- SnZrSr₂O₆ (#127): rigid-ion Morse (force field) mean atomic volume 13.8 Å³ per atom